First-principles data

According to rigid-ion Morse (force field), BaSc2Si2O8 (P-3c1) (remark: doubtful: it relaxed to a cell whose proportions differ from the given one's by over 8%) has a minimum optical phonon frequency ω_min at the Γ point (imaginary modes negative) of 42.13 cm^-1.